Relaxed structures from a DFT study of interstitial H in amorphous Sn-Zn oxide (Sn:Zn = 1:1)

They can include metastable forms and reference structures, such as a clean host or a free molecule. Learned potentials proposed many of the starting structures, and made any amorphous part.

A periodic cell (HO93Sn31Zn31, charge +1), relaxed in r2SCAN:
156
Lattice="12.5243 0 0 0 12.5243 0 0 0 12.5243" pbc="T T T"
Sn 5.98 1.864 0.13
O 7.8 3.086 0.147
Zn 4.867 5.544 0.091
Sn 11.8 5.913 0.057
Zn 1.081 10.321 0.206
O 0.938 6.979 0.281
Sn 4.17 8.76 0.273
Zn 8.247 11.445 0.3
O 9.768 0.278 0.434
O 3.998 1.409 0.44
O 6.151 8.841 0.433
O 1.489 2.222 0.932
O 10.839 7.499 0.916
Zn 2.555 0.336 1.113
Sn 3.251 3.183 1.158
O 5.237 3.795 1.223
O 3.963 6.976 1.269
Zn 2.094 6.162 1.474
O 12.252 4.839 1.638
Sn 12.337 2.91 1.815
Zn 11.619 9.069 1.8
Zn 8.486 3.74 1.913
Sn 9.016 7.339 1.923
O 10.216 2.643 2.006
O 6.434 1.639 2.119
O 0.777 9.907 2.088
O 7.829 10.849 2.124
O 4.247 9.547 2.228
Sn 10.191 0.668 2.341
O 9.298 5.454 2.289
Zn 6.379 9.521 2.25
O 2.476 4.553 2.403
O 12.193 0.903 2.469
O 10.842 11.296 2.676
O 7.199 7.733 2.755
O 9.933 8.894 2.806
O 2.324 12.03 2.862
Zn 6.824 12.523 2.933
O 3.729 2.346 3.127
Zn 4.156 7.584 3.105
Sn 0.343 11.555 3.18
Sn 5.695 3.184 3.332
O 2.171 7.105 3.444
O 8.683 0.324 3.582
O 7.559 3.913 3.627
Sn 9.174 10.514 3.676
O 0.436 3.191 3.807
Sn 3.73 10.914 3.755
O 5.688 11.216 3.795
H 2.124 6.287 4.047
Sn 2.623 3.699 4.242
Zn 9.021 5.068 4.277
O 4.546 4.531 4.426
O 12.519 9.931 4.525
O 9.107 7.013 4.647
O 12.133 7.04 4.707
O 5.141 7.535 4.692
Sn 1.17 8.334 4.714
Zn 12.432 4.933 4.781
Sn 7.176 7.685 4.802
O 2.908 9.422 4.752
O 7.77 9.602 4.825
O 5.928 2.069 5.018
Zn 12.232 1.853 5.144
O 0.194 12.45 5.06
O 1.812 5.259 5.206
O 9.947 11.439 5.301
O 3.603 12.074 5.446
Zn 8.996 0.654 5.55
Zn 4.271 1.321 5.481
O 10.618 4.971 5.615
Zn 6.458 10.824 5.627
O 2.641 2.388 5.803
O 10.341 1.948 5.858
Zn 5.084 5.578 5.954
Sn 10.606 7.16 6.039
Sn 11.636 10.848 6.125
O 6.945 6.255 6.168
Zn 3.946 8.359 6.217
Zn 1.897 12.166 6.197
O 7.302 12.484 6.201
Zn 6.904 2.886 6.424
O 1.831 7.86 6.548
O 10.601 9.137 6.52
O 0.108 3.218 6.556
O 5.522 9.45 6.66
Sn 10.681 3.519 7.147
Zn 2.051 5.915 7.057
O 0.921 10.59 7.107
O 3.952 6.574 7.284
O 8.583 3.754 7.367
O 5.881 4.335 7.389
O 9.224 6.759 7.522
O 1.112 0.688 7.678
Sn 1.769 2.589 7.67
O 11.921 7.155 7.749
O 7.827 10.387 7.929
Zn 0.716 8.592 7.953
O 11.139 11.411 8.043
O 6.533 1.805 8.14
Sn 7.533 5.635 8.052
Zn 9.633 9.861 8.112
Sn 7.167 12.357 8.176
O 3.694 2.146 8.337
O 1.767 4.465 8.341
Sn 6.138 9.392 8.546
O 11.277 2.321 8.783
O 10.87 4.807 8.833
O 6.268 7.186 8.885
Sn 0.625 11.625 8.909
Zn 10.601 0.536 8.978
Zn 8.265 2.513 8.965
Sn 5.278 3.233 9.027
O 4.09 8.937 9.037
O 8.728 0.588 9.089
Sn 10.484 6.769 9.15
O 5.667 11.427 9.118
Sn 4.224 6.818 9.293
O 9.968 8.692 9.575
O 1.113 9.654 9.579
O 2.555 11.98 9.644
O 7.043 4.16 9.663
O 4.21 4.807 9.759
O 2.268 6.617 9.888
O 8.592 6.193 9.954
Zn 3.409 1.215 10.12
Sn 3.048 10.165 10.241
O 1.806 2.449 10.283
O 12.013 12.497 10.342
Sn 11.272 3.568 10.421
Sn 2.192 4.532 10.371
O 6.87 9.393 10.406
O 9.289 2.967 10.539
O 5.174 2.109 10.742
O 11.569 7.229 10.879
Zn 1.113 7.691 11.012
O 0.275 4.741 11.053
Zn 6.088 11.188 11.076
O 4.781 7.324 11.245
Sn 8.23 4.64 11.271
Sn 6.859 7.698 11.424
O 9.312 10.578 11.522
Zn 0.714 1.288 11.57
Sn 10.235 8.79 11.569
O 4.37 10.543 11.688
Zn 10.955 11.649 11.745
O 10.209 4.883 11.852
O 2.35 9.059 11.862
O 11.607 2.354 12.063
O 6.819 5.8 12.145
O 6.779 0.049 12.201
O 3.083 4.604 12.216
Zn 9.573 2.053 12.264
O 11.732 9.904 12.329
O 8.621 7.865 12.431
O 1.388 12.141 12.351

A periodic cell (HO93Sn31Zn31, charge +1), relaxed in HSE06:
156
Lattice="12.5243 0 0 0 12.5243 0 0 0 12.5243" pbc="T T T"
Sn 11.79 5.896 0.042
Sn 5.974 1.865 0.136
O 7.788 3.094 0.14
Zn 4.864 5.55 0.104
Zn 1.071 10.336 0.195
O 0.92 6.955 0.286
Sn 4.157 8.762 0.276
Zn 8.25 11.461 0.292
O 9.777 0.28 0.424
O 6.129 8.841 0.448
O 4 1.43 0.468
O 10.828 7.488 0.891
O 1.485 2.236 0.967
Zn 2.536 0.356 1.122
Sn 3.249 3.192 1.166
O 5.226 3.807 1.244
O 3.949 6.994 1.274
Zn 2.093 6.168 1.483
O 12.232 4.816 1.612
Zn 11.613 9.068 1.77
Sn 12.347 2.909 1.858
Zn 8.494 3.749 1.903
Sn 9.019 7.341 1.902
O 10.232 2.626 1.984
O 6.421 1.649 2.117
O 0.754 9.928 2.075
O 7.837 10.856 2.128
O 4.234 9.556 2.22
Sn 10.2 0.656 2.322
O 9.295 5.471 2.289
Zn 6.382 9.528 2.259
O 2.47 4.551 2.41
O 12.188 0.898 2.487
O 10.843 11.294 2.673
O 7.225 7.736 2.752
O 9.929 8.889 2.784
Zn 6.831 0.009 2.939
O 2.315 12.007 2.86
O 3.733 2.365 3.146
Zn 4.132 7.619 3.121
Sn 0.337 11.549 3.183
Sn 5.701 3.199 3.325
O 2.155 7.108 3.463
O 8.704 0.332 3.563
O 7.553 3.93 3.606
Sn 9.177 10.501 3.656
Sn 3.722 10.905 3.748
O 0.437 3.195 3.822
O 5.673 11.217 3.786
H 2.111 6.292 4.057
Sn 2.642 3.723 4.245
Zn 9.031 5.078 4.27
O 4.558 4.536 4.428
O 0.023 9.929 4.533
O 9.118 7.018 4.666
O 12.144 7.046 4.75
O 5.17 7.552 4.685
Sn 1.175 8.33 4.744
O 2.923 9.4 4.732
Zn 12.443 4.924 4.829
Sn 7.194 7.677 4.79
O 7.769 9.594 4.8
O 5.928 2.079 5
O 0.181 12.438 5.057
Zn 12.224 1.851 5.16
O 1.824 5.259 5.216
O 9.955 11.41 5.272
Zn 4.252 1.322 5.391
O 3.583 12.077 5.411
Zn 9.015 0.631 5.532
O 10.622 4.97 5.631
Zn 6.462 10.815 5.621
O 2.65 2.412 5.794
O 10.337 1.953 5.87
Zn 5.104 5.585 5.962
Sn 10.607 7.157 6.056
Sn 11.637 10.839 6.116
O 6.957 6.271 6.174
Zn 3.97 8.362 6.227
Zn 1.889 12.162 6.193
O 7.315 12.474 6.21
Zn 6.867 2.875 6.447
O 10.617 9.134 6.523
O 0.105 3.213 6.571
O 1.839 7.87 6.562
O 5.515 9.476 6.691
Zn 2.072 5.917 7.072
O 0.916 10.6 7.102
Sn 10.675 3.519 7.152
O 3.961 6.58 7.298
O 8.587 3.763 7.38
O 5.89 4.343 7.408
O 9.232 6.752 7.521
Sn 1.789 2.599 7.648
O 1.143 0.7 7.686
O 11.907 7.163 7.76
Zn 0.705 8.595 7.956
O 7.827 10.381 7.951
O 11.15 11.415 8.016
Sn 7.54 5.631 8.053
Zn 9.638 9.848 8.115
O 6.524 1.798 8.155
Sn 7.173 12.351 8.174
O 3.694 2.176 8.35
O 1.778 4.451 8.348
Sn 6.142 9.392 8.562
O 11.247 2.331 8.779
O 10.889 4.808 8.823
O 6.267 7.184 8.882
Sn 0.637 11.63 8.896
Zn 10.606 0.533 8.957
Zn 8.263 2.51 8.966
Sn 5.282 3.237 9.045
O 8.728 0.583 9.07
Sn 10.479 6.756 9.149
O 4.099 8.929 9.059
O 5.686 11.428 9.118
Sn 4.238 6.811 9.303
O 9.959 8.67 9.581
O 1.12 9.671 9.564
O 2.557 11.961 9.645
O 7.034 4.154 9.668
O 4.209 4.806 9.762
O 8.603 6.152 9.921
O 2.286 6.602 9.895
Zn 3.402 1.22 10.105
Sn 3.039 10.149 10.236
O 1.822 2.455 10.313
O 12.014 12.473 10.316
Sn 11.262 3.574 10.407
Sn 2.194 4.52 10.375
O 6.852 9.381 10.419
O 9.283 2.979 10.538
O 5.178 2.115 10.758
O 11.557 7.215 10.873
O 0.27 4.739 11.036
Zn 1.124 7.658 11.027
Zn 6.057 11.201 11.076
Sn 8.223 4.636 11.256
O 4.78 7.327 11.255
Sn 6.838 7.712 11.454
O 9.315 10.553 11.54
Zn 0.704 1.296 11.564
Sn 10.231 8.771 11.561
O 4.351 10.525 11.682
Zn 10.953 11.628 11.724
O 10.198 4.884 11.841
O 2.344 9.057 11.859
O 11.604 2.357 12.016
O 6.824 5.808 12.122
O 6.76 0.05 12.213
O 3.083 4.593 12.218
Zn 9.594 2.075 12.271
O 11.73 9.88 12.305
O 8.612 7.865 12.426
O 1.375 12.158 12.357

A periodic cell (HO93Sn31Zn31, charge -1), relaxed in r2SCAN:
156
Lattice="12.5243 0 0 0 12.5243 0 0 0 12.5243" pbc="T T T"
Sn 5.99 1.909 0.1
O 7.846 3.052 0.061
Sn 11.812 5.877 0.061
Zn 1.024 10.295 0.172
O 0.905 6.995 0.273
Sn 4.197 8.766 0.314
Zn 8.246 11.461 0.331
O 9.799 0.261 0.432
O 6.18 8.87 0.427
O 4.084 1.327 0.569
O 5.187 3.731 0.609
O 1.553 2.183 0.945
Zn 2.588 0.288 1.093
Sn 3.301 3.198 1.134
O 4.025 6.971 1.238
O 10.855 7.255 1.171
Zn 2.07 6.236 1.537
O 12.252 4.77 1.63
Sn 12.347 2.843 1.773
Zn 11.626 8.923 1.831
O 10.171 2.592 2.013
Zn 8.302 3.478 1.984
O 0.715 9.912 2.027
Sn 9.048 7.196 2.077
O 7.958 10.715 2.066
O 6.716 2.042 2.188
O 4.349 9.591 2.246
Zn 6.435 9.569 2.236
Sn 10.168 0.626 2.357
O 12.189 0.864 2.434
O 2.567 4.604 2.395
O 8.929 5.242 2.432
H 6.073 4.852 2.618
O 7.21 7.722 2.748
O 10.836 11.28 2.708
O 9.971 8.82 2.893
O 2.335 11.991 2.854
O 3.851 2.523 3.107
Zn 4.082 7.571 3.128
O 2.156 7.359 3.154
Sn 0.35 11.514 3.17
Zn 6.677 0.562 3.521
O 8.654 0.296 3.604
Sn 5.757 3.446 3.562
Sn 9.159 10.473 3.658
O 0.419 3.187 3.767
Sn 3.782 10.924 3.767
O 5.728 11.384 3.79
Sn 2.599 3.788 4.25
Zn 9.021 4.944 4.448
O 0.092 9.892 4.523
O 7.631 3.683 4.571
Zn 12.43 4.994 4.637
O 9.106 6.936 4.616
O 12.11 7.043 4.63
Sn 1.251 8.226 4.611
O 5.141 7.498 4.689
O 4.46 4.411 4.85
Sn 7.17 7.652 4.782
O 2.968 9.442 4.782
O 7.749 9.569 4.821
O 5.874 1.859 4.892
O 0.193 12.429 5.045
Zn 12.281 1.859 5.133
O 1.715 5.228 5.283
O 9.961 11.386 5.294
Zn 4.16 1.361 5.423
O 3.601 12.068 5.457
Zn 9.086 0.621 5.565
O 10.695 4.968 5.643
Zn 6.449 10.804 5.601
O 2.516 2.319 5.715
O 10.389 1.935 5.89
Sn 10.643 7.136 6.008
Zn 5.103 5.659 6.107
Sn 11.673 10.798 6.083
Zn 3.944 8.382 6.214
Zn 1.892 12.144 6.183
O 7.362 12.447 6.153
Zn 7.014 2.94 6.287
O 6.936 6.394 6.289
O 1.849 7.847 6.498
O 10.611 9.108 6.479
O 0.128 3.165 6.581
O 5.505 9.48 6.687
Zn 2.039 5.914 7.055
O 0.938 10.565 7.113
Sn 10.744 3.519 7.173
O 5.982 4.349 7.419
O 3.935 6.621 7.352
O 8.703 3.811 7.478
O 9.295 6.745 7.502
Sn 1.779 2.575 7.639
O 1.135 0.66 7.683
O 11.977 7.17 7.739
Zn 0.778 8.598 7.915
O 7.831 10.389 7.92
O 6.582 1.829 8.013
Zn 9.635 9.856 8.041
O 11.152 11.395 8.004
Sn 7.603 5.625 8.084
Sn 7.172 12.372 8.127
O 3.72 2.156 8.239
O 1.798 4.446 8.344
Sn 6.155 9.392 8.563
O 11.336 2.292 8.803
O 11.006 4.806 8.839
O 6.307 7.187 8.943
Sn 0.631 11.603 8.897
Zn 10.615 0.521 8.953
O 8.739 0.586 9.045
Zn 8.288 2.515 8.954
Sn 5.315 3.208 8.999
Sn 10.548 6.753 9.132
O 4.114 8.946 9.074
O 5.698 11.448 9.12
Sn 4.25 6.817 9.332
O 9.971 8.683 9.504
O 1.127 9.635 9.59
O 2.573 11.952 9.609
O 7.061 4.096 9.712
O 4.243 4.786 9.786
O 8.673 6.121 9.906
O 2.279 6.618 9.886
Zn 3.438 1.175 10.013
O 1.834 2.412 10.255
Sn 3.058 10.16 10.272
O 12.017 12.457 10.338
Sn 11.301 3.541 10.427
Sn 2.193 4.517 10.361
O 6.897 9.41 10.421
O 9.352 2.936 10.52
O 5.167 1.975 10.636
O 11.507 7.243 10.926
O 0.272 4.738 11.038
Zn 1.131 7.676 11.023
Zn 6.101 11.237 11.084
Sn 8.261 4.621 11.28
O 4.803 7.325 11.259
O 9.275 10.64 11.444
Sn 6.898 7.723 11.465
Sn 10.157 8.841 11.486
Zn 0.768 1.264 11.554
O 4.395 10.546 11.699
Zn 10.948 11.642 11.751
O 10.228 4.836 11.872
O 2.368 9.059 11.885
O 11.662 2.327 12.096
O 6.88 5.831 12.113
O 6.808 0.094 12.213
O 2.907 4.662 12.225
Zn 9.599 2.049 12.277
O 1.425 12.1 12.308
O 11.656 9.842 12.351
Zn 4.814 5.554 12.466
O 8.7 7.852 12.466

A periodic cell (HO93Sn31Zn31, charge -1), relaxed in HSE06:
156
Lattice="12.5243 0 0 0 12.5243 0 0 0 12.5243" pbc="T T T"
O 7.836 3.063 0.05
Sn 11.802 5.863 0.05
Sn 5.98 1.921 0.106
Zn 1.017 10.298 0.169
O 0.888 6.975 0.281
Sn 4.19 8.765 0.307
Zn 8.246 11.48 0.327
O 9.806 0.264 0.425
O 6.165 8.861 0.435
O 4.078 1.345 0.588
O 5.175 3.733 0.62
O 1.548 2.196 0.983
Zn 2.568 0.307 1.102
Sn 3.296 3.203 1.138
O 4.006 6.989 1.235
O 10.847 7.23 1.166
O 12.239 4.749 1.602
Zn 2.063 6.247 1.557
Sn 12.348 2.842 1.8
Zn 11.62 8.912 1.804
O 10.176 2.578 1.993
Zn 8.303 3.494 1.963
O 0.693 9.92 2.024
Sn 9.051 7.191 2.062
O 7.958 10.73 2.074
O 6.712 2.045 2.175
O 4.339 9.596 2.231
Zn 6.442 9.567 2.235
Sn 10.171 0.617 2.342
O 2.566 4.6 2.397
O 8.924 5.254 2.444
O 12.177 0.865 2.456
H 6.1 4.825 2.601
O 7.236 7.72 2.749
O 10.835 11.279 2.704
O 2.322 11.963 2.848
O 9.963 8.813 2.87
O 3.851 2.534 3.127
Zn 4.07 7.602 3.137
O 2.147 7.35 3.186
Sn 0.341 11.507 3.171
Zn 6.69 0.555 3.5
O 8.674 0.308 3.593
Sn 5.773 3.443 3.564
Sn 9.165 10.458 3.641
O 0.411 3.197 3.773
Sn 3.772 10.909 3.753
O 5.708 11.382 3.788
Sn 2.619 3.817 4.25
Zn 9.02 4.952 4.461
O 0.115 9.894 4.532
O 7.616 3.702 4.59
O 9.118 6.945 4.639
Sn 1.253 8.225 4.635
Zn 12.437 4.987 4.68
O 12.121 7.046 4.674
O 5.171 7.516 4.681
O 4.479 4.432 4.83
Sn 7.189 7.648 4.777
O 2.987 9.421 4.765
O 7.75 9.564 4.799
O 5.88 1.855 4.869
O 0.177 12.42 5.039
Zn 12.263 1.863 5.135
Zn 4.132 1.35 5.282
O 1.727 5.217 5.303
O 9.968 11.358 5.268
O 3.57 12.07 5.41
Zn 9.103 0.598 5.553
Zn 6.455 10.8 5.595
O 2.534 2.348 5.699
O 10.698 4.968 5.666
O 10.381 1.939 5.908
Sn 10.646 7.135 6.028
Zn 5.122 5.663 6.112
Sn 11.674 10.794 6.077
Zn 3.969 8.386 6.217
Zn 1.881 12.143 6.178
O 7.372 12.438 6.166
Zn 6.992 2.943 6.296
O 6.951 6.404 6.289
O 1.853 7.857 6.507
O 10.631 9.107 6.487
O 0.125 3.154 6.593
O 5.506 9.503 6.714
Zn 2.057 5.918 7.072
O 0.933 10.579 7.11
Sn 10.743 3.518 7.182
O 5.99 4.357 7.436
O 3.943 6.624 7.359
O 8.709 3.822 7.489
O 9.3 6.744 7.507
Sn 1.803 2.587 7.603
O 1.172 0.674 7.693
O 11.963 7.175 7.755
Zn 0.766 8.605 7.914
O 7.832 10.386 7.941
O 6.575 1.825 8.024
Zn 9.641 9.849 8.043
O 11.165 11.404 7.98
Sn 7.608 5.625 8.08
Sn 7.177 12.37 8.127
O 3.713 2.19 8.265
O 1.802 4.429 8.351
Sn 6.161 9.392 8.576
O 11.317 2.304 8.806
O 11.01 4.808 8.837
Zn 10.619 0.521 8.938
O 6.303 7.187 8.93
Sn 0.645 11.613 8.887
O 8.74 0.585 9.027
Zn 8.286 2.515 8.954
Sn 5.321 3.211 9.011
Sn 10.541 6.743 9.136
O 4.125 8.939 9.091
O 5.718 11.449 9.121
Sn 4.264 6.809 9.335
O 9.965 8.669 9.509
O 1.136 9.656 9.572
O 2.572 11.942 9.629
O 7.058 4.092 9.713
O 4.243 4.786 9.783
O 8.673 6.099 9.886
O 2.298 6.601 9.887
Zn 3.428 1.191 10.014
O 1.847 2.418 10.302
Sn 3.051 10.145 10.262
O 12.016 12.436 10.315
Sn 11.294 3.548 10.421
Sn 2.195 4.5 10.363
O 6.885 9.393 10.431
O 9.35 2.943 10.521
O 5.172 1.988 10.649
O 11.487 7.231 10.928
O 0.267 4.74 11.022
Zn 1.155 7.636 11.041
Zn 6.072 11.254 11.084
Sn 8.258 4.617 11.263
O 4.809 7.323 11.26
Sn 6.89 7.728 11.485
Sn 10.149 8.83 11.478
O 9.277 10.624 11.457
Zn 0.755 1.27 11.557
O 4.38 10.525 11.69
Zn 10.948 11.626 11.74
O 10.218 4.838 11.86
O 2.365 9.057 11.878
O 11.662 2.339 12.074
O 6.891 5.836 12.091
O 6.783 0.101 12.229
O 2.907 4.646 12.22
Zn 9.618 2.072 12.289
O 11.65 9.816 12.335
O 1.391 12.114 12.333
Zn 4.804 5.555 12.468
O 8.697 7.857 12.466

A periodic cell (O93Sn31Zn31), relaxed in r2SCAN:
155
Lattice="12.5243 0 0 0 12.5243 0 0 0 12.5243" pbc="T T T"
Sn 11.819 5.884 0.033
Sn 6.01 1.797 0.147
Zn 4.853 5.559 0.113
Zn 1.081 10.357 0.145
O 7.798 3.068 0.151
O 0.973 6.911 0.224
Sn 4.192 8.752 0.305
O 9.779 0.253 0.45
O 6.178 8.84 0.429
Zn 8.253 11.416 0.372
O 4.031 1.421 0.507
O 10.881 7.49 0.903
O 1.499 2.202 0.972
Zn 2.581 0.32 1.14
Sn 3.245 3.196 1.17
O 5.218 3.855 1.276
O 4.004 6.975 1.268
O 12.239 4.817 1.63
Zn 2.033 6.267 1.615
Sn 12.334 2.892 1.839
Zn 11.68 9.036 1.804
Zn 8.501 3.732 1.913
Sn 9.076 7.328 1.945
O 10.205 2.61 2.008
O 0.775 9.979 2.013
O 6.468 1.688 2.136
O 7.96 10.684 2.115
Zn 6.424 9.537 2.249
O 4.337 9.58 2.245
O 9.341 5.433 2.288
Sn 10.177 0.635 2.366
O 2.481 4.577 2.397
O 12.187 0.895 2.504
O 7.247 7.705 2.741
O 10.857 11.282 2.705
O 10.05 8.817 2.886
O 2.364 12.012 2.879
O 3.73 2.382 3.2
O 2.151 7.379 3.196
Zn 4.079 7.586 3.151
Sn 0.372 11.537 3.197
Sn 5.701 3.283 3.274
Zn 6.717 0.395 3.529
O 8.682 0.296 3.626
O 7.574 3.936 3.636
Sn 9.202 10.448 3.677
O 0.425 3.213 3.812
Sn 3.775 10.883 3.781
O 5.734 11.283 3.843
Sn 2.622 3.833 4.262
Zn 9.069 5.037 4.28
O 4.586 4.543 4.459
O 0.097 9.881 4.523
Zn 12.448 4.977 4.739
O 9.12 6.971 4.66
O 12.123 7.01 4.696
O 5.165 7.512 4.687
Sn 1.246 8.21 4.677
Sn 7.19 7.633 4.781
O 2.968 9.429 4.836
O 7.803 9.543 4.845
O 5.982 1.951 4.862
Zn 12.277 1.84 5.134
O 0.226 12.422 5.074
Zn 4.158 1.368 5.163
O 1.771 5.264 5.31
O 9.99 11.365 5.308
O 3.616 12.101 5.422
Zn 9.095 0.576 5.596
O 10.637 4.933 5.62
Zn 6.498 10.758 5.638
O 10.38 1.918 5.85
O 2.665 2.452 5.784
Zn 5.092 5.59 5.989
Sn 10.628 7.125 6.043
Sn 11.701 10.783 6.105
O 6.959 6.226 6.177
Zn 3.961 8.342 6.237
Zn 1.94 12.119 6.225
O 7.347 12.456 6.179
Zn 6.839 2.785 6.39
O 10.649 9.096 6.532
O 0.123 3.157 6.58
O 1.842 7.837 6.562
O 5.547 9.417 6.677
Sn 10.704 3.485 7.143
Zn 2.04 5.907 7.115
O 0.966 10.565 7.129
O 3.963 6.558 7.303
O 8.599 3.709 7.356
O 5.889 4.257 7.355
O 9.244 6.726 7.518
Sn 1.802 2.571 7.645
O 1.152 0.664 7.688
O 11.943 7.115 7.76
O 7.855 10.356 7.915
Sn 7.56 5.581 8.036
Zn 0.732 8.567 7.953
O 11.174 11.375 8.024
O 6.537 1.758 8.123
Zn 9.669 9.841 8.1
Sn 7.176 12.316 8.161
O 3.695 2.126 8.367
O 1.764 4.425 8.371
Sn 6.176 9.339 8.55
O 11.268 2.282 8.789
O 10.881 4.77 8.832
Zn 8.287 2.478 8.942
O 6.291 7.14 8.872
Sn 0.653 11.599 8.918
Zn 10.625 0.49 8.961
O 8.749 0.555 9.046
Sn 5.288 3.193 9.031
O 4.122 8.907 9.042
Sn 10.497 6.736 9.149
O 5.702 11.378 9.124
Sn 4.25 6.788 9.306
O 7.054 4.119 9.644
O 9.969 8.664 9.567
O 1.139 9.617 9.591
O 2.594 11.938 9.619
O 4.229 4.776 9.742
O 8.611 6.141 9.938
O 2.289 6.589 9.884
Zn 3.408 1.185 10.133
Sn 3.086 10.135 10.246
O 1.829 2.414 10.333
O 12.024 12.46 10.345
Sn 11.273 3.529 10.42
Sn 2.206 4.497 10.38
O 6.917 9.343 10.401
O 9.286 2.924 10.543
O 5.195 2.065 10.757
O 11.573 7.203 10.869
O 0.279 4.698 11.043
Zn 1.142 7.688 11
Zn 6.145 11.129 11.081
O 4.804 7.31 11.246
Sn 8.234 4.606 11.262
Sn 6.876 7.67 11.455
O 9.293 10.552 11.537
Zn 0.728 1.279 11.586
Sn 10.242 8.772 11.561
O 4.41 10.52 11.688
Zn 10.924 11.63 11.73
O 10.216 4.848 11.846
O 2.376 9.055 11.875
O 11.611 2.321 12.067
O 6.826 5.764 12.135
O 6.824 0.017 12.179
O 3.129 4.548 12.188
Zn 9.579 2.03 12.284
O 11.746 9.896 12.281
O 1.495 12.154 12.293
O 8.653 7.816 12.436

A periodic cell (HO93Sn31Zn31, charge +1), relaxed in r2SCAN:
156
Lattice="12.5243 0 0 0 12.5243 0 0 0 12.5243" pbc="T T T"
Zn 4.927 5.532 0.117
Sn 11.839 5.908 0.056
O 8.842 7.957 0.127
Sn 6.031 1.852 0.155
O 1.014 6.887 0.246
Zn 1.105 10.29 0.205
O 7.88 3.108 0.265
Sn 4.292 8.705 0.262
O 4.034 1.373 0.387
O 6.279 8.821 0.436
Zn 8.263 11.477 0.368
O 9.781 0.285 0.516
O 1.531 2.194 0.813
Zn 2.623 0.275 1.082
Sn 3.279 3.154 1.123
O 5.259 3.752 1.211
O 4.038 6.957 1.274
O 11.082 7.186 1.481
Zn 2.152 6.218 1.58
O 12.212 4.761 1.705
Sn 12.443 2.796 1.835
Zn 11.621 9.054 1.83
O 6.452 1.61 2.134
O 10.322 2.629 2.136
Zn 8.635 3.757 2.065
Sn 9.077 7.329 2.12
O 0.781 9.906 2.073
O 12.257 0.763 2.246
O 4.349 9.525 2.241
O 7.827 10.88 2.168
O 2.418 4.486 2.35
Zn 6.44 9.497 2.263
Sn 10.237 0.659 2.415
O 9.494 5.451 2.682
O 7.217 7.688 2.807
O 9.921 8.987 2.798
O 10.864 11.319 2.835
O 2.385 11.985 2.841
Zn 6.834 0.015 3.018
O 3.721 2.291 3.086
Zn 11.484 5.854 3.154
Zn 4.076 7.611 3.163
Sn 0.401 11.549 3.181
Sn 5.67 3.158 3.319
O 2.16 7.124 3.379
O 7.506 3.936 3.617
O 8.718 0.304 3.662
O 0.62 2.879 3.741
Sn 9.167 10.557 3.746
Sn 3.764 10.877 3.783
O 5.697 11.251 3.872
Sn 2.532 3.609 4.198
O 4.489 4.459 4.386
O 12.008 7.09 4.548
O 0.091 9.938 4.529
H 2.045 5.928 4.56
Sn 1.186 8.278 4.623
Zn 8.704 5.097 4.665
O 9.113 7.158 4.728
O 5.14 7.452 4.731
O 2.973 9.365 4.784
O 7.732 9.639 4.828
Sn 7.145 7.723 4.855
O 5.928 2.003 4.984
O 0.208 12.455 5.057
Zn 12.282 1.906 5.202
O 1.903 5.219 5.239
Zn 4.246 1.307 5.442
O 9.926 11.369 5.446
O 3.599 12.05 5.462
Zn 9.058 0.637 5.635
O 10.432 5.031 5.739
Zn 6.458 10.862 5.686
O 2.659 2.383 5.841
O 10.383 1.955 5.883
Zn 5.022 5.534 5.881
O 7.057 5.989 5.917
Sn 10.637 7.08 6.103
Sn 11.716 10.843 6.114
Zn 3.969 8.332 6.234
Zn 1.909 12.185 6.225
O 7.324 12.518 6.267
Zn 6.875 2.751 6.438
O 1.69 7.794 6.503
O 10.782 9.076 6.569
O 0.142 3.173 6.655
O 5.623 9.362 6.652
Sn 10.716 3.56 7.138
Zn 1.996 5.907 7.089
O 0.98 10.571 7.132
O 8.554 3.689 7.338
O 5.847 4.279 7.348
O 3.926 6.572 7.261
O 9.108 6.775 7.639
O 1.143 0.665 7.73
Sn 1.804 2.572 7.728
O 11.871 7.052 7.841
Sn 7.475 5.547 7.908
Zn 0.636 8.573 7.928
O 7.884 10.373 7.922
Zn 9.701 9.906 8.02
O 11.207 11.411 8.039
O 6.581 1.797 8.223
Sn 7.221 12.334 8.241
O 3.738 2.131 8.387
O 1.784 4.467 8.372
Sn 6.239 9.315 8.554
O 6.29 7.129 8.671
O 11.24 2.357 8.816
Sn 0.684 11.584 8.937
Zn 10.68 0.531 8.958
Zn 8.341 2.509 8.967
Sn 5.321 3.237 9.048
O 10.677 4.815 8.955
O 8.803 0.583 9.089
O 4.173 8.908 9.051
Sn 10.396 6.791 9.245
O 5.747 11.347 9.155
Sn 4.29 6.797 9.277
O 10.08 8.781 9.518
O 7.11 4.312 9.638
O 1.154 9.594 9.601
O 4.245 4.802 9.736
O 2.626 11.942 9.651
O 2.331 6.618 9.915
Zn 3.454 1.217 10.169
O 1.823 2.442 10.263
O 8.578 6.459 10.342
Sn 3.117 10.131 10.256
Sn 2.22 4.54 10.382
O 7.012 9.277 10.405
O 12.056 12.473 10.361
Sn 11.254 3.552 10.466
O 9.251 2.97 10.597
O 5.258 2.163 10.775
O 11.478 7.285 11.02
Zn 1.179 7.703 11.025
O 0.271 4.74 11.054
Zn 6.212 11.087 11.1
O 4.961 7.258 11.224
Sn 8.254 4.653 11.346
Sn 7.079 7.621 11.514
Sn 10.19 8.943 11.488
O 9.3 10.717 11.472
Zn 0.753 1.263 11.559
O 4.475 10.473 11.684
Zn 10.988 11.727 11.812
O 2.428 9.038 11.891
O 10.237 4.832 11.972
O 11.607 2.316 12.079
O 6.825 0.049 12.17
O 3.155 4.569 12.183
Zn 9.569 2.054 12.325
O 1.471 12.086 12.295
O 6.934 5.784 12.383
O 11.681 9.895 12.422
